Zn3Sc3C (Fd-3m) by r2SCAN => colour CIELAB (L*) 75, colour CIELAB (a*) 4, colour CIELAB (b*) 3, colour CIELAB (C*) 5
Al4Ni4Ca3 (I-43m) by r2SCAN => colour CIELAB (L*) 74, colour CIELAB (a*) 3, colour CIELAB (b*) 1, colour CIELAB (C*) 3
Al2ZnPd4Y (R-3m) by r2SCAN => colour CIELAB (L*) 83, colour CIELAB (a*) 3, colour CIELAB (b*) 13, colour CIELAB (C*) 13
ZnPtSi (Pnma) by r2SCAN => colour CIELAB (L*) 79, colour CIELAB (a*) -2, colour CIELAB (b*) 4, colour CIELAB (C*) 5
Sr2Mg3Ir2 (C2/m) by r2SCAN => colour CIELAB (L*) 78, colour CIELAB (a*) 2, colour CIELAB (b*) 4, colour CIELAB (C*) 5
Mo2CaGe2C (P4/mmm) by r2SCAN => colour CIELAB (L*) 77, colour CIELAB (a*) -2, colour CIELAB (b*) 8, colour CIELAB (C*) 8
In2Mg3La (Immm) by r2SCAN => colour CIELAB (L*) 85, colour CIELAB (a*) -3, colour CIELAB (b*) 4, colour CIELAB (C*) 5
Sc3Cu2Au (P4/mmm) by r2SCAN => colour CIELAB (L*) 67, colour CIELAB (a*) 11, colour CIELAB (b*) 12, colour CIELAB (C*) 16
TiInCuS3 (Cmcm) by r2SCAN => colour CIELAB (L*) 71, colour CIELAB (a*) 2, colour CIELAB (b*) 10, colour CIELAB (C*) 10
Cu4NiHf (F-43m) by r2SCAN => colour CIELAB (L*) 83, colour CIELAB (a*) -5, colour CIELAB (b*) 18, colour CIELAB (C*) 19
chromium aluminium carbide (R3m) by r2SCAN => colour CIELAB (L*) 74, colour CIELAB (a*) 1, colour CIELAB (b*) 2, colour CIELAB (C*) 3
Ga4Pd3ScLa2 (P-4m2) by r2SCAN => colour CIELAB (L*) 79, colour CIELAB (a*) 4, colour CIELAB (b*) 7, colour CIELAB (C*) 8
AlPtNb6 (Pm-3) by r2SCAN => colour CIELAB (L*) 84, colour CIELAB (a*) 1, colour CIELAB (b*) 1, colour CIELAB (C*) 1
ZnNi2W (P4/mmm) by r2SCAN => colour CIELAB (L*) 80, colour CIELAB (a*) 2, colour CIELAB (b*) 7, colour CIELAB (C*) 8
AuPt2Rh (P4/mmm) by r2SCAN => colour CIELAB (L*) 87, colour CIELAB (a*) 1, colour CIELAB (b*) 3, colour CIELAB (C*) 3
AgTi2N (R-3m) by r2SCAN => colour CIELAB (L*) 75, colour CIELAB (a*) -1, colour CIELAB (b*) 0.00, colour CIELAB (C*) 1
Ti8C3As2N3 (P-3m1) by r2SCAN => colour CIELAB (L*) 77, colour CIELAB (a*) 4, colour CIELAB (b*) 7, colour CIELAB (C*) 8
Ni7SbP2 (I4/mmm) by r2SCAN => colour CIELAB (L*) 77, colour CIELAB (a*) 0.00, colour CIELAB (b*) 6, colour CIELAB (C*) 6
Y2AgGa3 (P63/mmc) by r2SCAN => colour CIELAB (L*) 76, colour CIELAB (a*) 2, colour CIELAB (b*) 1, colour CIELAB (C*) 3
Mg2IrGe (P63/mmc) by r2SCAN => colour CIELAB (L*) 76, colour CIELAB (a*) 0.00, colour CIELAB (b*) 2, colour CIELAB (C*) 2
Ca4InGe (C2/c) by r2SCAN => colour CIELAB (L*) 79, colour CIELAB (a*) 1, colour CIELAB (b*) 10, colour CIELAB (C*) 10
Ca3Pt2Zn2P4 (P-3m1) by r2SCAN => colour CIELAB (L*) 63, colour CIELAB (a*) 20, colour CIELAB (b*) 4, colour CIELAB (C*) 21
PdBa2 (Pnma) by r2SCAN => colour CIELAB (L*) 68, colour CIELAB (a*) 0.00, colour CIELAB (b*) -3, colour CIELAB (C*) 3
SnRuCoTi (F-43m) by r2SCAN => colour CIELAB (L*) 77, colour CIELAB (a*) -3, colour CIELAB (b*) -5, colour CIELAB (C*) 6